Task: estimate the HSE06 result for Ti3ZrSr4O12 in Pmmm (6 GPa).
Answer: calculated direct band gap 3.722 eV

Q: What does r2SCAN+rVV10 give for Ga3Se2S in Cm?
A: The calculated direct band gap is 1.480 eV.